Simulation summary

MnCo$_{3}$Fe$_{2}$Ni$_{2}$ [P-4m2, no. 115], keeping the MnCo$_{3}$Pt$_{2}$Ni$_{2}$ lattice
functional: HSE12s
magnetic moment: 2.27 μ_B/atom

CrNi5 [P4/mmm]
functional: mBEEF
magnetic moment: 0.58 μ_B/atom

VFeCoAu [Pmmm, no. 47]
functional: r2SCAN
remark: doubtful
magnetic moment: 0.40 μ_B/atom

Cr$_{8}$Co [I4/mmm, no. 139], +3% isotropic strain within the (001) plane
functional: r2SCAN
remark: doubtful
magnetic moment: 0.40 μ_B/atom

Hf4VSSe9 [P3m1], on the lattice of Hf4ZrSSe9
functional: rVV10
magnetic moment: 0.07 μ_B/atom

CoPd$_{4}$In$_{5}$ [P4/mmm, no. 123]
functional: LDA
magnetic moment: 0.05 μ_B/atom

Ti4CoCu8Al3 [P4/mmm], +1.6% biaxial strain in the (001) plane
functional: HSE06
remark: doubtful: the cells may be in different spin or electronic states, so their differences needn't come from the stated change
magnetic moment: 0.37 μ_B/atom

Co3Al4 [I4/mmm]
functional: r2SCAN
magnetic moment: 0.52 μ_B/atom

V$_{3}$ZrS$_{3}$Se$_{5}$ [Cm, no. 8], keeping the Hf$_{3}$ZrS$_{3}$Se$_{5}$ lattice
functional: rev-vdW-DF2
magnetic moment: 0.25 μ_B/atom

BaGd$_{2}$Se$_{3}$ [P-3m1, no. 164]
functional: LDA+U
remark: not the ground state
magnetic moment: 2.38 μ_B/atom

Sr$_{2}$RuFeO$_{6}$ [C2/m, no. 12]
functional: HSE06
magnetic moment: 0.80 μ_B/atom

CrWN$_{2}$ [Cm, no. 8]
functional: PBEsol
magnetic moment: 0.00 μ_B/atom

Fe3Ir2Pt4Ni3 [P2/m], on the lattice of Fe3Co2Pt4Ni3
functional: EV93
magnetic moment: 1.19 μ_B/atom

MnGa$_{4}$ [Im-3m, no. 229]
functional: HISS
remark: not the ground state
magnetic moment: 0.49 μ_B/atom

Cs$_{2}$NpBr$_{6}$ [Fm-3m, no. 225]
functional: r2SCAN
remark: not the ground state
magnetic moment: 0.33 μ_B/atom

TiAlBr$_{6}$ [R-3, no. 148]
functional: r2SCAN
magnetic moment: 0.12 μ_B/atom

MoCrCaO6 [Cm]
functional: PBEsol
magnetic moment: 0.22 μ_B/atom

TiCo6Al6 [Immm], -1% biaxial strain in the (001) plane
functional: PBEsol
magnetic moment: 0.18 μ_B/atom

SbNiCl6 [R-3], at 3 GPa
functional: HSE06
magnetic moment: 0.12 μ_B/atom

HfTa2TiO8 [P2/m]
functional: r2SCAN
magnetic moment: 0.16 μ_B/atom

Fe$_{2}$Pt$_{3}$Pd$_{7}$ [C2/m, no. 12], sheared by +3.6% between the [010] and [100] axes
functional: HSE06
magnetic moment: 0.90 μ_B/atom

TaCo$_{2}$Ni [I-4m2, no. 119], sheared by +3% between the [100] and [001] axes
functional: HSE06
magnetic moment: 0.63 μ_B/atom

Mn$_{3}$Fe$_{3}$PdNi [Cmcm, no. 63], under 1.5 GPa
functional: r2SCAN
magnetic moment: 2.57 μ_B/atom

Mn$_{2}$FeCo [Imm2, no. 44]
functional: PBEsol
magnetic moment: 1.64 μ_B/atom

FeCo2Ga [Fm-3m], at 6 GPa
functional: HSE06
magnetic moment: 1.32 μ_B/atom
measured: FeCo2Ga (Fm-3m) at ambient pressure: saturation moment per atom = 1.3 μB (low temperature compared to Tc, SQUID magnetometry)

EuCa$_{6}$ [R-3, no. 148]
functional: HSEsol
magnetic moment: 1.19 μ_B/atom

GdSc2ZnN [P4/mmm]
functional: HSE06
magnetic moment: 1.46 μ_B/atom

double perovskite Sr$_{2}$MgReO$_{6}$
functional: r2SCAN
magnetic moment: 0.10 μ_B/atom

ScZrCoZn [P4mm, no. 99]
functional: r2SCAN
magnetic moment: 0.20 μ_B/atom

FeAgO$_{4}$ [I-4, no. 82], +1.6% biaxial strain parallel to (100), zero out-of-plane strain
functional: PBEsol
magnetic moment: 0.17 μ_B/atom

CrPd$_{5}$Cu$_{2}$ [I4/mmm, no. 139], keeping the CrNi$_{5}$Cu$_{2}$ lattice
functional: PBEsol
magnetic moment: 0.25 μ_B/atom

CrPd$_{2}$Ag [P4/mmm, no. 123]
functional: HSE06
magnetic moment: 0.98 μ_B/atom